DFT results

Q: What does DFT (r2SCAN) give for Ge2Ru2Yb (I4/mmm) (remark: doubtful)?
A: The electronic density of states near the Fermi level (within about 0.4 eV) is 3.002 states/eV per atom.

Q: What does LDA (VWN) give for CsCl-type RhIn (Pm-3m)?
A: The electronic density of states near the Fermi level (within about 0.4 eV) is 0.508 states/eV per atom.

Q: What does r2SCAN+D3(BJ)+SOC give for a neutral Pt monovacancy (site 5 of 5) in Pt5SSe8Te (P3m1) (45-atom simulation cell)?
A: The electronic density of states near the Fermi level (within about 0.4 eV) is 0.261 states/eV per atom.

Task: estimate the optPBE-vdW result for Pb substituting for Al in AlNY3 (Pm-3m) (site fraction 1/7).
Answer: electronic density of states near the Fermi level (within about 0.4 eV) 0.421 states/eV per atom